Computed values

| formula | space group | theory | remark | direct optical absorption onset E_onset at 1 μm⁻¹ [eV] | calculated absorption onset relative to the band gap [eV] | direct optical absorption onset E_onset at 10 μm⁻¹ [eV] | direct absorption coefficient at 589 nm [per μm] | ideal solar cell efficiency for a 0.5 μm thick absorber with direct absorption only [%] |
|---|---|---|---|---|---|---|---|---|
| Li2InGaO4 | P2/m | r2SCAN shifted to the HSE06 gap | - | 5.00 | 0.45 | 5.49 | 0.00 | 0.0 |
| Ag2MnSnCl6 | R-3 | r2SCAN+U+rVV10 shifted to the HSE06 gap | - | 4.12 | 0.30 | 4.23 | 0.00 | 0.0 |
| Cs2ThU3O12 | R-3m | r2SCAN shifted to the HSE06 gap + SOC | - | 3.59 | 0.13 | 4.36 | 0.00 | 1.0 |
| Li7UO6 | R3 | r2SCAN+U shifted to the HSE06 gap | - | 5.68 | 1.65 | 5.95 | 0.00 | 0.0 |
| C13H15NOS2 | P21 | r2SCAN+rVV10 shifted to the HSE06 gap | - | 3.88 | 0.02 | 4.13 | 0.00 | 0.1 |
| Ba5(BO3)3(CN) | C2221 | r2SCAN shifted to the HSE06 gap | - | 5.22 | 0.15 | 7.21 | 0.00 | 0.0 |
| Rb4BaSi3O9 | Ama2 | r2SCAN shifted to the HSE06 gap | - | 6.63 | 0.75 | 7.53 | 0.00 | 0.0 |
| MnH2I2 | C2/m | r2SCAN+U+rVV10 shifted to the HSE06 gap | - | 4.44 | 1.17 | 4.55 | 0.00 | 0.0 |
| RbNa2CeF6 | R3 | r2SCAN+U shifted to the HSE06 gap | - | 6.17 | 1.80 | 6.61 | 0.00 | 0.0 |
| Tl3PaBr7 | Cm | r2SCAN+rVV10 shifted to the HSE06 gap | - | 4.29 | 1.19 | 5.29 | 0.00 | 0.7 |
| K2HgSiS4 | C2 | r2SCAN+rVV10 shifted to the HSE06 gap | - | 3.74 | 0.51 | 4.09 | 0.00 | 0.4 |
| KNa2VBr6 | R3 | r2SCAN+U+rVV10 shifted to the HSE06 gap | - | 2.87 | 0.13 | 4.67 | 0.00 | 5.3 |
| In2ZrBr6 | P4/mnc | r2SCAN+rVV10 shifted to the HSE06 gap | - | 3.16 | 0.25 | 3.36 | 0.00 | 3.7 |
| SrAlF5 | C2/c | r2SCAN shifted to the HSE06 gap | - | 9.67 | 0.37 | 10.52 | 0.00 | 0.0 |
| Rb2LiBaBr5 | Cmc21 | r2SCAN+rVV10 shifted to the HSE06 gap | - | 5.68 | 0.23 | 6.28 | 0.00 | 0.0 |
| FeZrTaO6 | P42nm | r2SCAN+U shifted to the HSE06 gap | - | 3.92 | 0.32 | 4.25 | 0.00 | 0.2 |
| CsBePO4 | Pnma | r2SCAN shifted to the HSE06 gap | - | 8.31 | 1.19 | 8.75 | 0.00 | 0.0 |
| CoInF5 | C2/c | r2SCAN+U shifted to the HSE06 gap | - | 5.14 | 1.37 | 6.33 | 0.00 | 0.0 |
| RbK3Mo2O8 | P-3m1 | r2SCAN shifted to the HSE06 gap | - | 6.08 | 0.05 | 6.14 | 0.00 | 0.0 |
| Na4Sc3VO8 | R-3m | r2SCAN+U shifted to the HSE06 gap | - | 3.28 | 0.24 | 5.55 | 0.00 | 0.6 |
| C24H22N4O8S2 | P-1 | r2SCAN+rVV10 shifted to the HSE06 gap | - | 3.48 | 0.01 | 3.98 | 0.00 | 0.7 |
| Rb2BaP2O6 | C2/m | r2SCAN shifted to the HSE06 gap | - | 6.42 | 0.42 | 7.05 | 0.00 | 0.0 |
| PbCdOS | P63mc | r2SCAN shifted to the HSE06 gap | - | 2.86 | 0.14 | 3.22 | 0.00 | 5.8 |
| Ba3Sc2H2O5 | I4/mmm | r2SCAN shifted to the HSE06 gap | - | 5.09 | 0.13 | 5.50 | 0.00 | 0.0 |
| Cs2DyLuS4 | P-3m1 | r2SCAN+rVV10 shifted to the HSE06 gap | 4f levels left out | 3.77 | 0.74 | 3.91 | 0.00 | 0.3 |
| ZnCoGeO4 | Cmcm | r2SCAN+U shifted to the HSE06 gap | - | 3.76 | 1.00 | 4.56 | 0.00 | 0.8 |
| SrZn(AsO4)(OH) | P212121 | r2SCAN shifted to the HSE06 gap | - | 5.80 | 0.93 | 6.43 | 0.00 | 0.0 |
| SnN2I2 | C2/m | r2SCAN+rVV10 shifted to the HSE06 gap | - | 2.99 | 0.29 | 3.25 | 0.00 | 4.0 |
| Cs2NaCrBr6 | P-3m1 | r2SCAN+U+rVV10 shifted to the HSE06 gap | - | 3.37 | 0.28 | 3.48 | 0.00 | 1.8 |
| Mg2InVO6 | R3 | r2SCAN shifted to the HSE06 gap | - | 3.35 | 0.06 | 3.64 | 0.00 | 1.9 |
| RbVCl3 | P63/mmc | r2SCAN+U+rVV10 shifted to the HSE06 gap | - | 4.52 | 0.14 | 5.23 | 0.00 | 0.0 |
| Ba3NiSb2O9 | P63/mmc | r2SCAN+U shifted to the HSE06 gap | - | 4.75 | 0.38 | 5.08 | 0.00 | 0.0 |